First-principles data

* clean Pt(111), reaction Cu(acac)2 → Cu(acac)* + acac* (dissociative adsorption), in-plane supercell area 1.07 nm²: RPBE//r2SCAN+rVV10 (remark: r2SCAN+rVV10 missed its lab check on barriers; a higher saddle may lie on the way; crowded by its periodic images; its electronic state is in doubt; the saddle covers only a later part of the step) activation barrier relative to the adsorbed state 0.45 eV, ΔE_TS with reactants at infinite separation as reference 1.33 eV
* protolytic elimination of HCl from Mo(OH)₂Cl₂ + H₂O to form Mo(OH)₃Cl in the gas phase: ωB97X-D3(BJ) molar reaction entropy Δ_rS at T = 298 K and p = 1 bar -16.8 J/(mol K), zero-point vibrational energy contribution to the heat of reaction -6.2 kJ mol⁻¹
* reaction Ni(CH2CHCH2)(Cp)* → Ni(CH2CCH2)(Cp)* + H* on Ni-terminated δ-Ni2Si(100) (axes b < a < c) precovered with 4.8 I per nm², slab cell with a surface area of 1.05 nm²: optB88-vdW//rev-vdW-DF2 (remark: the same calculation in rev-vdW-DF2 missed its lab check on clean surfaces' barriers; the barrier may be too high, as the path starts above the reactants' lowest state; the layer rearranges into a higher form than its reference, and a lower one may exist; a lower path may have been missed; any barrier to entering the layer is left out) transition-state energy referenced to the vapour-phase reactant 0.21 eV
* Mn-substituted ZnO (P63mc, Zn-site dopant fraction 2.78%, dopant concentration 1.2×10²¹ cm⁻³), non-SOC calculation, ordered array of neutral impurities, host at its undoped r2SCAN lattice constants: LAK on r2SCAN geometries (remark: not checked against measurements) computed mean position of the lowest majority-spin Mn d level in the band gap above the VBM 0.11 eV, computed bottom of the lowest majority-spin Mn d level in the gap (above the valence band edge) 0.07 eV, computed top of the lowest majority-spin manganese d state in the gap, referenced to the valence band top 0.15 eV, fractional occupation of the lowest majority-channel Mn d level in the gap 100 %, share on Mn of the lowest majority-spin Mn d level in the gap 66 %
* methanol adsorbed on clean ZrN(100), undissociated, 0.73 molecules/nm²: RPBE (remark: the same calculation in r2SCAN+rVV10 missed its lab check; the program warned about an electronic state) adsorption energy (negative if bound) -0.32 eV
* the aqueous cleavage of the Si-N bond of Si(OH)3-NHSi(NH2)3 (a cluster model of silicon nitride) by F⁻, 3 further explicit waters, etchant at 1 mol/L, an alternative to the lowest path found, associative path: ωB97M-V/C-PCM//B3LYP-D4 (remark: this method missed its lab check; ωB97M-V's Si-N barriers are far below those from measured etch rates) free energy of activation ΔG_act (25 °C, max. rise from reactants or any prior minimum) 75.2 kJ mol⁻¹
* amorphous In-Zn mixed oxide with a molar In-to-Zn ratio of 1:2, Zn atom (bonded to 4 O; 3.87 Å from the defect) at an O vacancy with two H 4.3 Å away (charge 0; as two H on metals; the missing O was bonded to 4 In; the metals nearest to the vacant site are In at 2.2 Å, In at 2.7 Å, In at 2.7 Å, In at 2.9 Å and Zn at 3.0 Å): r2SCAN (remark: such values missed their lab check; a learned potential made the glass; includes a lasting rearrangement of the glass) ⁶⁷Zn quadrupolar coupling constant C_Q 21.9 MHz, EFG asymmetry parameter η 0.83
* clean rutile SnO₂(110), ordered monolayer of the thiol C12H23F3S (R-SH → RS* + H*, R = 12,12,12-trifluorododecyl, H* on a surface anion), 4.66 molecules per square nanometre, with 2 in the computational cell: rev-vdW-DF2 (remark: this kind of calculation missed its lab check; sensitive to the slab's thickness; such tilts were far too large) mean θ_tilt (tail axis to surface normal) 34 deg